Computed values

Q: What does r²SCAN + T-matrix and Boltzmann transport give for Ta_Si in 3C-silicon carbide (+1 charge state, 1 × 10²⁰ defects per cm³, at 300 K within the relaxation time approximation, excluding scattering by free carriers) (remark: this method missed its lab check on dopants that give free carriers; the defect's scattering is probably a little low)?
A: The phonon frequency (below which 50% of the heat is carried) is 5.4 THz and the phonon mean free path (below which 50% of the heat is carried) is 110 nm.